r²SCAN+rVV10 run on amorphous silicon oxycarbide with 9% C and no H (modelled as Si42C10O64), reaction Si-C + HBr → Si-Br + H-C of one molecule with one Si-C bond, at one 1.88 Å bond picked for a low transition state, with the attacked Si bonded to 2 O and 2 C, and the leaving C to 4 Si at angles of 87°, 109° and 139° to the bond (remark: the glass is a bond-switching model) finished: ZPE(pre-reaction complex) − ZPE(free molecule) − ZPE(empty glass) = 0.04 eV, ZPE(products) − ZPE(free reactant molecule) − ZPE(empty glass) = 0.16 eV
PBE0-D3(BJ) on r²SCAN+rVV10 geometries run on hydrogenated a-SiC containing 42 atom % H (Si40C44H60 supercell), reaction Si-C + HBr → Si-Br + H-C of one molecule with one Si-C bond, selected Si–C bond, r = 1.88 Å, low TS energy, Si (attacked) bound to 3 C and 1 Si, C (leaving) bound to 2 H and 2 Si at 111°, 111° and 112° to the bond (remark: not checked against measurements; the glass is a bond-switching model) finished: reactant complex energy with respect to the isolated molecule and the empty glass = -0.36 eV
optB86b-vdW on r²SCAN geometries run on hexagonal palladium silicide (Pd2Si) [#189], Re diffusing by the vacancy mechanism, substitutional on the Pd site, paired with V_Pd (remark: the same calculation in r2SCAN missed its lab check) finished: Ea for diffusion at constant cv = 1.21 eV
harmonic transition-state theory on RPBE//rev-vdW-DF2 run on reaction Ru(EtCp)(dmpd)* → Ru(EtCp)* + dmpd* on Ru(10-15) precovered with 1.2 dmpd per nm², 1.69 nm² cell, dmpd: 2,4-dimethylpentadienyl (remark: may be too fast, as any rise to the separated fragments isn't counted) finished: log10 of the reactive sticking probability at 300 °C, assuming no blocking by the layer = -23.6
optB88-vdW on rev-vdW-DF2 geometries run on pristine GaN(10-10), ordered monolayer of the phosphonic acid C12H11O3P (R-PO(OH)2 → RPO3H* + H*, R = biphenyl-4-yl, H* on a surface anion) (remark: not checked against measurements; a small difference, which magnifies errors; at one density or more, protons moved, so the layer isn't quite the equation's product) finished: reaction energy ΔEr per molecule inserted into the monolayer (from 2.43 to 3.04 molecules/nm², negative if downhill) = -6.8 eV, reaction energy ΔEr per molecule inserted into the monolayer (from 3.04 to 4.06 molecules/nm², negative if downhill) = -3.1 eV
PBEsol run on zinc blende ZnO with Se on 4.17% of the anion sites, stress-free, Zn48O46Se2 cell (remark: the same calculation in HSE06 missed its lab check) finished: calculated energy gap (counting any defect levels) = 0.5 eV
RPBE ΔSCF on r²SCAN+rVV10 geometries run on bare Al(111) surface, surface Al atom (bonded to 9 Al, and to Al of the adsorbate; level with the adsorbate-free surface's top heavy atom; one of 3 alike) beside the adsorbed product of the step AlMe2* → AlMe* + Me* (earlier: AlMe3 monomer dissociates at its bond to Me), surface coverage 0.91 nm⁻² (remark: its lab check passed, but had no case like this; the product may have lower forms) finished: Al 2p3/2 core-level binding energy (CLBE, Fermi-level reference, aligned to one measured peak) = 72.48 eV, XPS chemical shift of Al 2p3/2 from the substrate component = -0.17 eV
r2SCAN run on amorphous indium gallium zinc oxide with an atomic ratio of In:Ga:Zn = 1:2:1, O atom (bonded to 1 In and 2 Ga; 2.84 Å from the defect) at interstitial H (charge -1; as H on metal; nearest metals Ga at 1.6 Å, Zn at 2.2 Å, Zn at 2.6 Å, Ga at 3.1 Å and Ga at 3.2 Å) (remark: not checked against measurements; a learned potential made the glass; usually not the lowest form at this charge; includes a lasting rearrangement of the glass; without the cell's charged background, about 0.2 eV higher per unit of positive charge; with the core hole its sign may differ) finished: O 1s BE shift (initial state only) vs. mean O BE of the defect-free film = 0.05 eV, initial-state ΔBE(O 1s) vs. the same atom without the defect = 0.27 eV